DFT results

HSE06 on r2SCAN geometries run on a-InGaZnO4 (low density, 4.75 g/cc), In atom (neighbours O at 2.13, 2.15, 2.24 and 2.26 Å; H at 1.86 Å; nearest metal Zn at 3.11 Å; 1.86 Å from the defect) at interstitial H (charge -1; as H on metal; nearest metals In at 1.9 Å, Zn at 1.9 Å, In at 2.3 Å, Ga at 3.1 Å and In at 3.3 Å) (remark: such values missed their lab check, which had only other elements; a learned potential made the glass; usually not the lowest form at this charge; includes a lasting rearrangement of the glass; the sign means little, as η is near 1) finished: quadrupole coupling C_Q of ¹¹⁵In = 222 MHz, field-gradient asymmetry η = 0.92